| formula | symmetry | system | method | result |
|---|---|---|---|---|
| Cs₂PdHg | Fm3̄m | - | DFT (r2SCAN) | density 6.01 g/cm³; cohesive energy 1.47 eV/atom; states at Fermi level 0.03 per eV per atom |
| SrMgSiO₄ | P2₁2₁2₁ | - | DFT (r2SCAN) | density 3.92 g/cm³; energy above competing phases 57 meV/atom; cohesive energy 5.94 eV/atom |
| AgBaF4 | I4/mcm | - | DFT (r2SCAN) | density 5.03 g/cm³; energy above competing phases -9 meV/atom; cohesive energy 4.17 eV/atom |
| TlInS₂ | R3̄m | - | DFT (r2SCAN) | density 6.56 g/cm³; energy above competing phases -32 meV/atom; cohesive energy 3.30 eV/atom |
| PdClF | P2₁ | - | r2SCAN+rVV10 | density 4.96 g/cm³; energy above competing phases 34 meV/atom; cohesive energy 3.25 eV/atom |
| ThOs₃B₂ | P6/mmm | - | DFT (r2SCAN) | density 16.57 g/cm³; energy above competing phases 77 meV/atom; cohesive energy 7.52 eV/atom; states at Fermi level 0.68 per eV per atom |
| Li₂GeC₃Br₄ | P3̄m1 | - | r2SCAN+rVV10 | density 3.37 g/cm³; cohesive energy 4.46 eV/atom; states at Fermi level 0.006 per eV per atom |
| VP₂O₇ | P1̄ | - | DFT-PBE | density 3.89 g/cm³; energy above competing phases 252 meV/atom; cohesive energy 5.37 eV/atom |
| KTaWO₆ | Ima2 | - | DFT (r2SCAN) | density 5.88 g/cm³; energy above competing phases -10 meV/atom; cohesive energy 6.45 eV/atom |
| Na₂Li₂HgAs₂ | P6₃/mmc | without spin polarization | DFT (r2SCAN) | density 3.97 g/cm³; cohesive energy 2.18 eV/atom |
| LaCuO(BO₃) | P6̄ | - | DFT (r2SCAN) | density 5.58 g/cm³; energy above competing phases 119 meV/atom; cohesive energy 6.11 eV/atom |
| AgAuF₄ | C2/m | - | DFT (r2SCAN) | density 6.49 g/cm³; energy above competing phases 35 meV/atom; cohesive energy 2.89 eV/atom |
| AcCdInO₄ | P4/nmm | - | DFT (r2SCAN) | density 7.61 g/cm³; energy above competing phases 265 meV/atom; cohesive energy 4.71 eV/atom; states at Fermi level 0.08 per eV per atom |
| NiPd₂O₄ | Fd3̄m | - | DFT (r2SCAN) | density 7.09 g/cm³; energy above competing phases 200 meV/atom; cohesive energy 4.00 eV/atom; states at Fermi level 0.46 per eV per atom |
| CuNiWS₄ | P4̄2c | - | DFT (r2SCAN) | density 4.57 g/cm³; cohesive energy 4.58 eV/atom |
| PbCu₂O₂ | C2/c | - | DFT (r2SCAN) | density 8.09 g/cm³; energy above competing phases 11 meV/atom; cohesive energy 4.05 eV/atom |